First-principles data

HfO2 in P42/nmc, (100) surface, 3.6 Å film
functional: LAK
remark: doubtful: it includes the strain energy of another functional's geometry
surface energy per unit area: 1.1 J m-2

HfSSe in P2/m, sheet, 3 layers
functional: PBEsol
ionization potential: 5.7 eV

GeSiO4 in C222_1, (110) facet, film 15.2 angstroms in thickness
functional: LDA
electron affinity: 4.5 eV

MgV2O6 in C2/m
functional: PBE
E_form: -2.5 eV atom⁻¹

RuCoGeSi in P2_1
functional: PBEsol
volume: 13 Å^3/atom

CsRb3H4 in Pm-3m, neutral missing H atom (v_H) (next to 2 Cs and 4 Rb), 32-atom host supercell, chemical potentials taken from the elemental phases
functional: SevenNet-0 (machine-learned potential)
ΔEf: 0.3 eV

Pb2MoWO8 in I-4
functional: PBE0@PBE
calculated bandgap: 4.7 eV

zinc-blende ZnS in F-43m, (110) surface, 5.7 Å film
functional: PBEsol
surface energy per unit area: 0.6 J m-2

zinc-blende SiGe in F-43m, (110) facet, 6.0 Å film with H-terminated surfaces
functional: PBE
γ (relative to bulk and molecular H2): 0.225 J m-2

SnGe in R-3m, (11-20) facet, 8.6 Å film with H-terminated surfaces
functional: r2SCAN
ionization potential: 4.6 eV

TaWSi4 in Cmmm, (010) surface, 8.0 Å film
functional: PBE
work function Φ: 4.4 eV

CSi5 in C2/m, substitutional P on the C site (P_C), 1-in-6 replacement
functional: GFN1-xTB (tight binding)
electronic DOS in a window of about ±0.4 eV centered on the Fermi energy: 0.184 states/eV per atom

Sb3AlGa2P2As4 in Cm
functional: MACE-MPA-0 (machine-learned potential)
volume: 25 Å^3/atom

LaYTa2O8 in C2
functional: r2SCAN
unit cell dimension a: 7.116 Å
cell length b: 11.22 Å
c-axis lattice parameter: 5.110 Å

Zr2O2TeS in P21
functional: PBE
mean nearest-neighbour (NN) distance of sulfur for a coordination number of 11: 3.018 Å
mean nearest-neighbour (NN) distance of tellurium for a coordination number of 11: 3.108 Å

LiAlNi4Se8 in I-4m2, neutral missing Se atom (v_Se) (next to 1 Al and 3 Ni), 28-atom host supercell, chemical potentials taken from the elemental phases
functional: PBE
remark: doubtful: it includes the strain energy of another functional's geometry
ΔEf: 1.1 eV

NbWS2Se2 in P-6m2, neutral S antisite on the Se site (S_Se), periodic cell with 24 atoms
functional: GFN1-xTB (tight binding)
electronic DOS in a window of about ±0.4 eV centered on the Fermi energy: 0.554 states/eV per atom

FeCoPd4 in Cm
functional: SevenNet-0 (machine-learned potential)
shear modulus (VRH average): 35.43 GPa
E_Hill: 98.65 GPa
highest Γ-point phonon frequency of the simulation cell: 207.9 cm⁻¹
Poisson's ratio (Hill): 0.392
polycrystalline longitudinal elastic wave velocity vl: 4.345 km s⁻¹
transverse elastic wave velocity in the polycrystal: 1.831 km s⁻¹

ScVSi4 in F222
functional: PBEsol
θD from elastic constants: 686.1 K

IrCo3 in P-6m2, substitutional Mn on the Ir site (Mn_Ir), Mn doping level: 25%
functional: PBEsol
unit cell dimension a: 2.550 Å
c-axis lattice parameter: 8.026 Å
average bond length at the dopant site (12 nearest neighbors): 2.549 Å
volume change per atom: -2.655 %

cubic aluminium nitride in F-43m
functional: RPBE
E_form: -1.2 eV atom⁻¹
experiment: AlN (P63mc): formation enthalpy -318 kJ/mol (298.15 K)

Sb2Te3 (diantimony tritelluride) in R-3m, 2D form, 2 layers thick
functional: PBE+D3(BJ)
energy of cleavage: 0.5 J m-2

Hg2Zn3S5 in R3m
functional: Stillinger-Weber (force field)
shear modulus (VRH average): 27.79 GPa
E_Hill: 75.27 GPa
Poisson's ratio (Hill): 0.354
polycrystalline longitudinal elastic wave velocity vl: 4.620 km s⁻¹
transverse elastic wave velocity in the polycrystal: 2.195 km s⁻¹
θD from elastic constants: 263.1 K

Y4P2S3 in P-6m2, I substituting for S, 1 in 9
functional: PBE
remark: doubtful: it includes the strain energy of another functional's geometry
ΔE_sub: 2.2 eV